{"compound": "stannite Cu2CdSiTe4", "system": "biaxial ε∥ = -1.5%, (100) plane", "method": "LDA", "elastic strain energy [meV atom⁻¹]": 2.509, "average in-plane stress (tensile positive) [GPa]": -1.031}
{"compound": "As4 B2 In3 Sb1", "space_group": "Imm2", "system": "-3.6% uniaxial strain parallel to [100]", "method": "r²SCAN", "remark": "doubtful", "elastic strain energy [meV atom⁻¹]": 5.909}
{"compound": "Ag1 Ni1 Pd6", "space_group": "P4/mmm", "system": "-0.5% uniaxial strain parallel to [001]", "method": "MACE-MPA-0 (machine-learned potential)", "elastic strain energy [meV atom⁻¹]": 0.082, "applied uniaxial stress (σ > 0 for tension) [GPa]": -0.341}
{"compound": "silver copper sulfide", "space_group": "Cmcm", "system": "biaxial ε∥ = -3%, (001) plane", "method": "SevenNet-0 (machine-learned potential)", "elastic strain energy [meV atom⁻¹]": 15.08, "average in-plane stress (tensile positive) [GPa]": -4.244}
{"compound": "L12 Fe3Ga", "system": "-1% uniaxial strain parallel to [110]", "method": "MACE-MPA-0 (machine-learned potential)", "elastic strain energy [meV atom⁻¹]": 0.449, "applied uniaxial stress (σ > 0 for tension) [GPa]": -1.207}
{"compound": "S7 Sn5", "space_group": "P-3m1", "system": "biaxial ε∥ = -1.6%, (0001) plane", "method": "r2SCAN+rVV10", "remark": "doubtful", "elastic strain energy [meV atom⁻¹]": 4.108}
{"compound": "In1 Ni1 Y1", "space_group": "P-62m", "system": "(10-10) plane strained biaxially by +3%, remaining dimensions unchanged", "method": "SevenNet-l3i5 (machine-learned potential)", "elastic strain energy [meV atom⁻¹]": 18.59, "average in-plane stress (tensile positive) [GPa]": 4.548}
{"compound": "Au1 In4 Pd5", "space_group": "P4/mmm", "system": "biaxial ε∥ = +1%, (100) plane", "method": "MACE-MPA-0 (machine-learned potential)", "elastic strain energy [meV atom⁻¹]": 0.269, "average in-plane stress (tensile positive) [GPa]": 0.251}
{"compound": "stannite Cu2HgGeS4", "space_group": "I-42m", "system": "-1% biaxial strain in the (100) plane", "method": "r2SCAN+D3(BJ)-ATM+SOC", "elastic strain energy [meV atom⁻¹]": 1.009, "average in-plane stress (tensile positive) [GPa]": -0.824}
{"compound": "Na5HF4", "space_group": "C2/m", "system": "+0.5% biaxial strain in the (010) plane", "method": "r²SCAN", "elastic strain energy [meV atom⁻¹]": 0.102, "average in-plane stress (tensile positive) [GPa]": 0.484}
{"compound": "Nb5 V2", "space_group": "I4/mmm", "system": "biaxial ε∥ = -3.6%, (001) plane", "method": "GGA-PBEsol", "elastic strain energy [meV atom⁻¹]": 39.12, "average in-plane stress (tensile positive) [GPa]": -10.66}
{"compound": "Zr4N2O5", "space_group": "I4cm", "system": "-2% biaxial strain in the (110) plane", "method": "MACE-MPA-0+D3(BJ) (machine-learned potential)", "elastic strain energy [meV atom⁻¹]": 10.94, "average in-plane stress (tensile positive) [GPa]": -7.356}
{"compound": "wurtzite cadmium sulfide", "space_group": "P63mc", "system": "[0001]–[11-20] shear strain: +1.5%", "method": "GGA-PBEsol", "elastic strain energy [meV atom⁻¹]": 0.269, "τ [GPa]": 0.225}
{"compound": "Al2 Ga2 N5 Sc1", "space_group": "I-4m2", "system": "(001) plane strained biaxially by +1%, remaining dimensions unchanged", "method": "GGA-PBEsol", "elastic strain energy [meV atom⁻¹]": 2.689, "average in-plane stress (tensile positive) [GPa]": 3.847}
{"compound": "Pb4S3Te", "space_group": "C2/m", "system": "-0.75% uniaxial strain along [100]", "method": "GGA-PBEsol", "elastic strain energy [meV atom⁻¹]": 0.250, "applied uniaxial stress (σ > 0 for tension) [GPa]": -0.365}
{"compound": "Pd3 V2", "space_group": "I4/mmm", "system": "-1.5% uniaxial strain parallel to [110]", "method": "MEAM (force field)", "elastic strain energy [meV atom⁻¹]": 1.069, "applied uniaxial stress (σ > 0 for tension) [GPa]": -1.559}